Simulation summary

Compound; System; Method; Remark; ⁷³Ge isotropic HF parameter a [MHz]; Anisotropic ⁷³Ge hyperfine coupling constant b (A∥ = a + 2b) [MHz]
diamond-cubic germanium; fluorine-vacancy pair (F_i–Vac_Ge), at the measured lattice, charge -1, spin 1, about Cs symmetry, nucleus: Ge with 4 Ge at 2.45 to 2.48 Å, 6.68 Å from the atom with the most spin, mean of 2 alike; PBEsol on HSE06 geometries; "the ground state is unsure; probably depends on the cell's size; not a gapped ground state in this method; the isotropic part lacks core polarization"; -5.71; -0.38